Computed values

## amorphous Al2O3 layer between (110)-oriented molybdenum electrodes with an additional 6.2 oxygen atoms per square nanometre, O vacancy (3.7 Å into the amorphous Al2O3 from the electrode's outer plane; nearest its centre are Al at 1.7 Å, Al at 1.8 Å and Al at 1.9 Å) in a stack
PBEsol on r2SCAN geometries results
remark: atoms' shifts narrowly missed their lab check; one small model of the interface; the stack has a lower, rebuilt form
defect-induced initial-state Al 2p core-level shift for one atom 1.7 Å from the defect center: -0.08 eV
defect-induced initial-state Al 2p core-level shift for one atom 1.8 Å from the defect center: 0.01 eV
defect-induced initial-state Al 2p core-level shift for one atom 1.9 Å from the defect center: 0.11 eV
defect-induced initial-state Al 2p core-level shift for one atom 2.5 Å from the defect center: -0.01 eV
defect-induced O 1s core-level binding energy shift (initial-state approximation, single atom at 2.5 Å from the defect centre, lower-valued of 2 groups there): 0.14 eV
change in O 1s binding energy on introducing the defect (initial-state model, single atom, higher in value of 2 kinds of site 2.5 Å from the defect centre): 0.29 eV